DFT results

Within harmonic transition-state theory on r²SCAN+rVV10//rev-vdW-DF2, CH₂CHCCCHCHC* dissociation to CHCHCCCHCHC* + H* at the (100) surface of iridium (remark: the same calculation in rev-vdW-DF2 missed its lab check on barriers) is found to have a log10(k_f/s⁻¹) at 200 °C of 11.4, a log10(k_f/s⁻¹) at 300 °C of 11.7, a log10(k_f/s⁻¹) at 400 °C of 11.9 and a log10 k_b (s⁻¹ per site, unit coverages) at 300 °C of 7.0.

Within harmonic transition-state theory on RPBE//rev-vdW-DF2, the reaction MoO2Cl2* → MoOCl2* + O* on Si-terminated Mo3Si(110) precovered with 8.9 Si per nm² (1.35 nm² cell) (remark: an adsorbed state may be short-lived; may be too fast, as any rise to the separated fragments isn't counted) is found to have a log10(k_f/s⁻¹) at 200 °C of 7.8, a log10(k_f/s⁻¹) at 300 °C of 8.6 and a log10(k_f/s⁻¹) at 400 °C of 9.2.

Within harmonic transition-state theory on optB88-vdW//rev-vdW-DF2, the reaction Rh(cod)(Cp)* → Rh(cyclo[CH2CH2CHCHCH2CHCHCH])(Cp)* + H* on Rh(211) precovered with 7.3 CO per nm² (1.78 nm² cell, cod: 1,5-cyclooctadiene) (remark: the same calculation in rev-vdW-DF2 missed its lab check on clean surfaces' barriers; an adsorbate's ring lies on the surface, and has nearly left its metal; the barrier may be far too high, as the path may not begin at the reactant's lowest pose; may be too fast, as any rise to the separated fragments isn't counted) is found to have a log10(k_f/s⁻¹) at 200 °C of 2.4, a log10(k_f/s⁻¹) at 300 °C of 4.2 and a log10(k_f/s⁻¹) at 400 °C of 5.4.

the reaction Cu(hfac)(vtms)* → Cu(hfac)* + vtms* on Al-terminated θ-CuAl2(001) precovered with 5.5 C2H5 per nm² (1.83 nm² cell, hfac: hexafluoroacetylacetonate, vtms: vinyltrimethylsilane, SiC5H12) was studied in harmonic transition-state theory on r²SCAN+rVV10//rev-vdW-DF2 (remark: the same calculation in rev-vdW-DF2 missed its lab check on clean surfaces' barriers; the surface itself rearranges; it may split as it lands; no saddle was found on the path; may be too fast, as any rise to the separated fragments isn't counted), where its log10(k_f/s⁻¹) at 200 °C equals 0.9, its log10(k_f/s⁻¹) at 300 °C equals 3.4 and its log10(k_f/s⁻¹) at 400 °C equals 5.1.